Computed values

Calculations on the (112̄0) intermetallic PtNiAl₃ surface [P3m1] (6.2 Å thick film) with DFT (PBE) yield an electron work function of 4.67 eV.